First-principles data

When MgSn (Fm-3m, No. 225) is calculated with SCAN, the atomic volume is 25.8 Å³/atom.
We ran LDA on HfW (Pm-3m, No. 221) (+2.4% equibiaxial strain in (110)) (remark: without LO-TO splitting) and found that its ω_max(Γ) is 164 cm^-1.
We ran PBEsol on ordered Hf0.25Ti0.75 (P4/mmm, No. 123) (strained +4.5% in shear between [110] and [001]) and found that its density of states within about 0.2 eV of the Fermi energy is 1.782 states/eV per atom.
When Ag3IrO5V (P1, No. 1) is calculated with PBE+U, the lattice parameter a is 5.551 Å, the b lattice parameter is 7.306 Å and the lattice parameter c is 7.885 Å.